Calculated properties

PBE run on GePN3 in Amm2 finished: electron effective mass = 0.44 m_e
r2SCAN+D3(BJ) run on hexagonal La2O3 in P-3m1, +1% uniaxial strain along [0001] (remark: doubtful) finished: electron effective mass = 1.35 m_e
RPBE run on CaSrSn2O6 in P4/mmm, at 8 GPa finished: electron effective mass = 0.23 m_e
PBE+D3(BJ) run on WMo3S3Se5 in P3m1, under biaxial strain of +3% in the (0001) plane, other dimensions fixed finished: electron effective mass = 0.66 m_e
MS2 run on Al3PAsSb in P3m1 finished: electron effective mass = 0.34 m_e
PBE run on AgPO3 in Fd-3m (remark: doubtful: the gap is so narrow that the bands may be inverted) finished: electron effective mass = 0.29 m_e
PBE run on GeSi5N8 in Pm, biaxially strained by -3.6% in the (001) plane finished: electron effective mass = 0.79 m_e
PBE+D3(BJ) run on GaAl2BN4 in Cm finished: electron effective mass = 0.37 m_e
TASK run on Sc3BiO6 in R3 finished: electron effective mass = 1.39 m_e
LDA+U run on Cu2InAlO4 in R-3m finished: electron effective mass = 0.48 m_e
LDA run on BaF2 in Pnma, on the lattice of PbF2 finished: electron effective mass = 0.66 m_e
PBE run on ScInGa2O6 in R3 finished: electron effective mass = 0.29 m_e
r2SCAN+D3(BJ) run on MoTe4Br in P-1, pressurized to 1 GPa finished: electron effective mass = 0.40 m_e
r2SCAN run on CdHg5S6 in P1 finished: electron effective mass = 0.46 m_e
r2SCAN run on Sr4ZrHf3O12 in Pmmm, pressurized to 2 GPa finished: electron effective mass = 0.50 m_e
PBEsol run on K4ZnP2 in C222_1, biaxially strained by +4.5% in the (001) plane finished: electron effective mass = 0.24 m_e